## Sc3Rh4In in R-3m, #166
DFT (r2SCAN) results
imaginary part of the dielectric constant due to interband transitions at 3 eV: 8.9
imaginary part of the dielectric constant due to interband transitions at 5 eV: 14

## SrMg2Au2Ga2 in R-3m
DFT (r2SCAN) results
imaginary part of the dielectric constant due to interband transitions at 0.5 eV: 52
imaginary part of the dielectric constant due to interband transitions at 0.75 eV: 36
imaginary part of the dielectric constant due to interband transitions at 1 eV: 27
imaginary part of the dielectric constant due to interband transitions at 1.25 eV: 18
imaginary part of the dielectric constant due to interband transitions at 1.5 eV: 11
imaginary part of the dielectric constant due to interband transitions at 2 eV: 7.9